Calculated properties

* cubic Ca4Fe in Pm-3m: PET-OMat-S (machine-learned potential) lowest optical phonon at the zone centre (negative if imaginary) 58.57 cm⁻¹